When interstitial Au at the 90° Shockley partial in Si (space group Fd-3m) (Burgers vector 1/6⟨112⟩, line along ⟨110⟩, glide plane (111), core structure: glide set, with the single-period reconstruction, one defect per 15.4 Å of line) is calculated with r2SCAN (remark: this method missed its lab check; the clean core has a lower form, which was corrected for), the binding energy to the dislocation in charge state +1 (positive = attractive) is 1.51 eV, the binding energy to the dislocation in charge state 0 (positive = attractive) is 1.53 eV and the binding energy to the dislocation in charge state -1 (positive = attractive) is 2.10 eV.

When Si on Ge's site at the Lomer edge dislocation in Ge (space group Fd-3m) (Burgers vector 1/2⟨110⟩, line along ⟨110⟩, glide plane (001), core structure: 5/7 ring, one defect per 16.1 Å of line) is calculated with HSE06 on r2SCAN geometries (remark: the same calculation in r2SCAN missed its lab check in Si; an electronic state is unsure; the crystal between the cell's cores is strongly sheared), the dislocation binding energy for a Fermi level 0.05 eV above the valence band maximum, positive if attractive is 0.17 eV and the dislocation binding energy for a Fermi level 0.14 eV above the valence band maximum, positive if attractive is 0.17 eV.

When interstitial Na at the threading screw (c-type) dislocation in AlN (space group P63mc) (Burgers vector [0001], line along [0001], lowest core structure found, one defect per 10.0 Å of line) is calculated with r2SCAN (remark: this method missed its lab check in Si; the core shifts or is rebuilt, so it depends on the defects' spacing), the segregation energy from the bulk (charge state +1) to the dislocation core (charge state -1), Fermi level at mid-gap, sign chosen so that positive means attraction is 4.31 eV, the binding energy to the dislocation in charge state +1 (positive = attractive) is 3.72 eV and the binding energy to the dislocation in charge state -1 (positive = attractive) is 8.97 eV.

When C on Sb's site at the Al core of the 30° Shockley partial in AlSb (space group F-43m) (Burgers vector 1/6⟨112⟩, line along ⟨110⟩, glide plane (111), core structure: glide set, with its core atoms paired along the line, one defect per 17.5 Å of line) is calculated with dielectric-dependent r2SCAN hybrid on r2SCAN geometries (remark: the same calculation in r2SCAN missed its lab check in Si; includes the potential of a charged line, which depends on the cell), the binding energy to the dislocation in charge state -1 (positive = attractive) is 0.32 eV.

When the Cd vacancy at the Te core of the 30° Shockley partial in CdTe (space group F-43m) (b = (1/6)⟨112⟩, line along ⟨110⟩, gliding on (111), most stable core structure found, 18.5 Å of dislocation line per defect) is calculated with HSE06 on r2SCAN geometries (remark: the same calculation in r2SCAN missed its lab check in Si), the E_b to the dislocation, attraction positive, E_F − E_VBM = 57% of E_g, q = 0 at the core and -2 in the bulk is 0.89 eV, the binding energy to the dislocation in charge state 0 (positive = attractive) is 1.53 eV and the binding energy to the dislocation in charge state -2 (positive = attractive) is -0.36 eV.

When Ar on Al's site at the 1/2⟨110⟩ 60° dislocation in Al (space group Fm-3m) (Burgers vector 1/2⟨110⟩, line along ⟨110⟩, glide plane (111), one defect per 8.5 Å of line) is calculated with PBEsol (remark: the same calculation in r2SCAN missed its lab check), the segregation energy to the dislocation, sign chosen so that positive means attraction is 0.99 eV.

We ran dielectric-dependent r2SCAN hybrid on r2SCAN geometries on Ge on Ga's site at the As core of the 90° Shockley partial in GaAs (space group F-43m) (Burgers vector 1/6⟨112⟩, line along ⟨110⟩, glide plane (111), core structure: glide set, with the double-period reconstruction, one defect per 16.0 Å of line) (remark: the same calculation in r2SCAN missed its lab check in Si; includes the potential of a charged line, which depends on the cell) and found that its segregation energy from the bulk (charge state +1) to the dislocation core (charge state -1), Fermi level at mid-gap, sign chosen so that positive means attraction is 0.17 eV.

We ran r2SCAN on In on Ga's site at the perfect screw dislocation in GaP (space group F-43m) (Burgers vector 1/2⟨110⟩, line along ⟨110⟩, core structure: glide set, reconstructed with a double period, one defect per 15.4 Å of line) (remark: this method missed its lab check in Si) and found that its dislocation binding energy for a Fermi level 0.16 eV above the valence band maximum, positive if attractive is 0.33 eV and its dislocation binding energy for a Fermi level 1.38 eV above the valence band maximum, positive if attractive is 0.43 eV.

When B on C's site at the perfect 60° dislocation in C (space group Fd-3m) (Burgers vector 1/2⟨110⟩, line along ⟨110⟩, glide plane (111), core structure: glide set, with a 5/7 ring and its core atoms paired along the line, one defect per 10.1 Å of line) is calculated with HSE06 on r2SCAN geometries (remark: the same calculation in r2SCAN missed its lab check in Si), the binding energy to the dislocation in charge state -1 (positive = attractive) is 1.43 eV.

We ran r2SCAN on Y on Ga's site at the threading screw (c-type) dislocation in GaN (space group P6_3mc) (Burgers vector b = [0001], ξ ∥ [0001], most stable core structure found, defect spacing of 10.4 Å along the dislocation line) (remark: this method missed its lab check in Si) and found that its binding energy to the dislocation in charge state 0 (positive = attractive) is 1.56 eV.

We ran r2SCAN on PBEsol geometries on interstitial H at the 1/2⟨111⟩ 71° mixed dislocation in Ta (space group Im-3m) (Burgers vector b = 1/2⟨111⟩, ξ = ⟨111⟩, glide on (110), linear defect density of 1 per 8.5 Å) (remark: this method missed its lab check) and found that its segregation energy to the dislocation, sign chosen so that positive means attraction is 0.17 eV.

We ran r2SCAN on As on Si's site at the C core of the Frank partial of vacancy type in SiC (space group P6_3mc) (4H polytype, b = 1/4[0001], ξ along ⟨11-20⟩, faulted (0001) plane, lowest-energy core among those searched, 12.3 Å line length per defect) (remark: this method missed its lab check in Si) and found that its binding energy to the dislocation in charge state +1 (positive = attractive) is 0.38 eV.

When As on Se's site at the Zn core of the 30° Shockley partial in ZnSe (space group F-43m) (Burgers vector 1/6⟨112⟩, line along ⟨110⟩, glide plane (111), core structure: glide set, unreconstructed, one defect per 16.0 Å of line) is calculated with HSE06 on r2SCAN geometries (remark: the same calculation in r2SCAN missed its lab check in Si; includes the potential of a charged line, which depends on the cell), the binding energy to the dislocation in charge state -1 (positive = attractive) is 0.72 eV.

We ran r2SCAN on Mn on B's site at the B core of the 30° Shockley partial in BP (space group F-43m) (Burgers vector 1/6⟨112⟩, line along ⟨110⟩, glide plane (111), core structure: glide set, with its core atoms paired along the line, one defect per 12.8 Å of line) (remark: this method missed its lab check in Si) and found that its dislocation binding energy for a Fermi level 0.15 eV above the valence band maximum, positive if attractive is 2.13 eV and its dislocation binding energy for a Fermi level 1.15 eV above the valence band maximum, positive if attractive is 1.43 eV.

We ran PBEsol on interstitial Cl at the 1/2⟨111⟩ screw dislocation in Nb (space group Im-3m) (b = 1/2⟨111⟩, line direction ⟨111⟩, defect spacing of 8.5 Å along the line) (remark: the same calculation in r2SCAN missed its lab check in other metals) and found that its segregation energy to the dislocation, sign chosen so that positive means attraction is 0.43 eV.

When Be on Al's site at the As core of the 30° Shockley partial in AlAs (space group F-43m) (Burgers vector 1/6⟨112⟩, line along ⟨110⟩, glide plane (111), core structure: glide set, with its core atoms paired along the line, one defect per 16.1 Å of line) is calculated with HSE06 on r2SCAN geometries (remark: the same calculation in r2SCAN missed its lab check in Si; includes the potential of a charged line, which depends on the cell), the binding energy to the dislocation in charge state -1 (positive = attractive) is 0.31 eV.

We ran HSE06 on r2SCAN geometries on Cd on Zn's site at the perfect basal screw dislocation in ZnO (space group P6_3mc) (Burgers vector 1/3⟨11-20⟩, line along ⟨11-20⟩, core structure: shuffle set, in the middle of a six-membered ring, one defect per 12.9 Å of line) (remark: the same calculation in r2SCAN missed its lab check in Si) and found that its dislocation binding energy for a Fermi level 0.03 eV above the valence band maximum, positive if attractive is 0.53 eV and its dislocation binding energy for a Fermi level 2.46 eV above the valence band maximum, positive if attractive is 0.53 eV.

We ran PBEsol on Si on Au's site at the 1/2⟨110⟩ 60° dislocation in Au (space group Fm-3m) (Burgers vector 1/2⟨110⟩, line along ⟨110⟩, glide plane (111), one defect per 8.7 Å of line) (remark: the same calculation in r2SCAN missed its lab check in other metals) and found that its segregation energy to the dislocation, sign chosen so that positive means attraction is 0.31 eV.

We ran r2SCAN on interstitial Be at the Ga core of the 30° Shockley partial in GaSb (space group F-43m) (Burgers vector 1/6⟨112⟩, line along ⟨110⟩, glide plane (111), core structure: glide set, with its core atoms paired along the line, one defect per 17.3 Å of line) (remark: this method missed its lab check in Si) and found that its dislocation binding energy for a Fermi level 0.09 eV above the valence band maximum, positive if attractive is 0.75 eV and its dislocation binding energy for a Fermi level 0.36 eV above the valence band maximum, positive if attractive is 0.75 eV.

When Pd on Mo's site at the 1/2⟨111⟩ 71° mixed dislocation in Mo (space group Im-3m) (Burgers vector b = 1/2⟨111⟩, ξ = ⟨111⟩, glide on (110), linear defect density of 1 per 8.1 Å) is calculated with PBEsol (remark: the same calculation in r2SCAN missed its lab check in other metals), the segregation energy to the dislocation, sign chosen so that positive means attraction is 0.82 eV.

When S on Ag's site at the 1/2⟨110⟩ edge dislocation in Ag (space group Fm-3m) (Burgers vector b = 1/2⟨110⟩, ξ = ⟨112⟩, glide on (111), linear defect density of 1 per 9.9 Å) is calculated with r2SCAN on PBEsol geometries (remark: this method missed its lab check), the segregation energy to the dislocation, sign chosen so that positive means attraction is 0.19 eV.

We ran r2SCAN on Ni on In's site at the P core of the perfect 60° dislocation in InP (space group F-43m) (Burgers vector 1/2⟨110⟩, line along ⟨110⟩, glide plane (111), core structure: glide set, with a 5/7 ring and a single period, one defect per 16.7 Å of line) (remark: this method missed its lab check in Si) and found that its binding energy to the dislocation in charge state 0 (positive = attractive) is 0.86 eV.

We ran PBEsol on Zr on Pt's site at the 1/2⟨110⟩ 60° dislocation in Pt (space group Fm-3m) (Burgers vector b = 1/2⟨110⟩, ξ = ⟨110⟩, glide on (111), linear defect density of 1 per 8.3 Å) (remark: the same calculation in r2SCAN missed its lab check in other metals) and found that its segregation energy to the dislocation, sign chosen so that positive means attraction is 0.28 eV.